Calculated properties

Within r2SCAN+rVV10, Na adatom on free-standing graphene with a tetravacancy (one C and its three nearest neighbours removed) (transition-state structure for through-plane migration across the sheet) is found to have an out-of-plane distance from the centre plane of the sheet of 0.00 Å, an electrons lost by Na according to Bader charge analysis of 0.87 e, a local magnetic moment on the Na atom from Hirshfeld partitioning of 0.00 μ_B, a total spin magnetic moment of 0 μ_B, a closest Na–C distance of 2.31 Å and a ΔE_def(sheet) of 0.17 eV.
lone vanadium atom on a free-standing one-layer 1H-TaS2 membrane with one vacant S column (two S atoms missing) (transition-state structure for through-plane migration across the sheet) was studied in rev-vdW-DF2, where its out-of-plane distance from the centre plane of the sheet equals 0.39 Å, its electrons lost by V according to Bader charge analysis equals 0.56 e, its local magnetic moment on the V atom from Hirshfeld partitioning equals 0.00 μ_B, its total spin magnetic moment equals 0 μ_B, its closest V–Ta distance equals 2.38 Å and its closest V–S distance equals 2.45 Å.
Within r2SCAN+rVV10, one K atom on free-standing pristine monolayer InSe (at the transition state for passing through) is found to have an out-of-plane distance from the centre plane of the sheet of 0.69 Å, an electrons lost by K according to Bader charge analysis of 0.72 e, a local magnetic moment on the K atom from Hirshfeld partitioning of 0.03 μ_B, a total spin magnetic moment of 1 μ_B, a closest K–Se distance of 3.00 Å and a closest K–In distance of 3.01 Å.
one Pd atom on free-standing monolayer h-BN with a V_B + 3 O complex (single B vacancy, 3 rim atoms replaced by O) (transition-state structure for through-plane migration across the sheet) was studied in r2SCAN+rVV10, where its out-of-plane distance from the centre plane of the sheet equals 1.99 Å, its electrons lost by Pd according to Bader charge analysis equals 0.08 e, its local magnetic moment on the Pd atom from Hirshfeld partitioning equals 0.00 μ_B, its total spin magnetic moment equals 0 μ_B, its closest Pd–B distance equals 1.94 Å and its closest Pd–O distance equals 1.95 Å.
single gallium atom on free-standing graphene with a four-atom vacancy centred on one C with its three neighbours, its 6 edge atoms each bonded to one H (at its landing site) was studied in r2SCAN+rVV10 (remark: this method missed its lab check), where its out-of-plane distance from the centre plane of the sheet equals 1.79 Å.
Within r2SCAN+rVV10, Cu single atom on free-standing 1L 1H-MoS2 with an opposite-face S divacancy at minimum separation, at 2% biaxial tensile strain (at its landing site) (remark: this method missed its lab check) is found to have an out-of-plane distance from the centre plane of the sheet of 1.88 Å.
Within r2SCAN+rVV10, one Pd atom on free-standing pristine monolayer GaS (at the transition state for passing through) is found to have an out-of-plane distance from the centre plane of the sheet of 1.06 Å, an electrons lost by Pd according to Bader charge analysis of -0.16 e, a local magnetic moment on the Pd atom from Hirshfeld partitioning of 0.00 μ_B, a total spin magnetic moment of 0 μ_B, a closest Pd–Ga distance of 2.36 Å and a closest Pd–S distance of 2.52 Å.
Within r2SCAN+rVV10, one H atom on free-standing monovacancy (V_C) graphene (landing-site geometry) is found to have an out-of-plane distance from the sheet's midplane of 1.02 Å, an atoms-in-molecules (Bader) charge of the hydrogen atom of 0.08 e, a magnetic moment in the PAW sphere of H of 0.00 μB, a closest H···C contact distance between guest and sheet of 1.07 Å, a largest sheet-atom displacement of 0.77 Å and a net magnetic moment of 1 μ_B.
an Cr atom adsorbed on free-standing graphene containing a divacancy with 4 O-for-C substitutions around its edge (at the lowest-energy site) was studied in r2SCAN+rVV10, where its out-of-plane distance from the centre plane of the sheet equals 0.08 Å, its electrons lost by Cr according to Bader charge analysis equals 1.30 e, its local magnetic moment on the Cr atom from Hirshfeld partitioning equals 3.48 μ_B, its total spin magnetic moment equals 4 μ_B, its closest Cr–O distance equals 1.86 Å and its closest Cr–C distance equals 1.99 Å.
Within r2SCAN+rVV10, single K atom on freestanding monolayer h-BN with a tetravacancy (one N and its three nearest neighbours missing) (transition-state structure for through-plane migration across the sheet) is found to have an out-of-plane distance from the centre plane of the sheet of 0.03 Å, an electrons lost by K according to Bader charge analysis of 0.85 e, a local magnetic moment on the K atom from Hirshfeld partitioning of 0.01 μ_B, a total spin magnetic moment of 1 μ_B, a closest K–N distance of 2.54 Å and a closest K–B distance of 2.83 Å.
one cadmium atom on a free-standing, defect-free hexagonal BN monolayer (at its landing site) was studied in r2SCAN+rVV10 (remark: this method missed its lab check), where its out-of-plane distance from the centre plane of the sheet equals 3.32 Å.
one Nb adatom on free-standing graphene with a V2(H)4 divacancy, i.e. one H bonded to each of the 4 rim atoms (at its landing site) was studied in r2SCAN+rVV10 (remark: this method missed its lab check), where its out-of-plane distance from the centre plane of the sheet equals 0.81 Å.
Within r2SCAN+rVV10, one Ir atom on suspended single-layer 1T-TiS2 with a closest-spaced pair of V_S, one per face (transition-state structure for through-plane migration across the sheet) is found to have an out-of-plane distance from the centre plane of the sheet of 0.86 Å, an electrons lost by Ir according to Bader charge analysis of -0.64 e, a local magnetic moment on the Ir atom from Hirshfeld partitioning of 0.24 μ_B, a total spin magnetic moment of 2.99 μ_B, a closest Ir–Ti distance of 2.37 Å and a closest Ir–S distance of 2.39 Å.
Within rev-vdW-DF2, one Sb atom on free-standing monolayer 1H-TaS2 with two S vacancies, one in each face and as close as they can be (at the transition state for passing through) is found to have an out-of-plane distance from the centre plane of the sheet of 0.00 Å, an electrons lost by Sb according to Bader charge analysis of -0.48 e, a local magnetic moment on the Sb atom from Hirshfeld partitioning of 0.00 μ_B, a total spin magnetic moment of 0 μ_B, a closest Sb–Ta distance of 2.54 Å and a ΔE_def(sheet) of 1.59 eV.
Within r2SCAN+rVV10, a single Hf adatom on suspended graphene with a Stone–Wales (55-77) defect (at its landing site) (remark: this method missed its lab check) is found to have an out-of-plane distance from the centre plane of the sheet of 1.57 Å.
one Rh atom on free-standing monolayer 1H-MoS2 with O in place of both S atoms of one column (where it lands) was studied in r2SCAN+rVV10 (remark: this method missed its lab check), where its out-of-plane distance from the centre plane of the sheet equals 2.65 Å.
one K atom on free-standing graphene with a single C vacancy whose 3 rim atoms are replaced by N (where it lands) was studied in r2SCAN+rVV10 (remark: this method missed its lab check), where its out-of-plane distance from the centre plane of the sheet equals 2.18 Å.